formula & system & theory & remark & ¹⁷O quadrupolar coupling constant C_Q [MHz] & quadrupole asymmetry parameter η \\
\hline
amorphous InGaZnO4 (cooled at 3 K/ps) & O atom (bonded to 1 In and 2 Ga; to 2 In and 2 Ga without the defect; 3.23 Å from the defect) at an O vacancy holding two H (charge +2; as one H on metal and a hydroxyl; the missing O was bonded to 3 Ga; nearest metals Ga at 1.6 Å, Ga at 2.1 Å, Ga at 2.7 Å, Ga at 2.9 Å and In at 3.4 Å) & r²SCAN & such values missed their lab check; a learned potential made the glass; includes a lasting rearrangement of the glass & 3.39 & 0.38 \\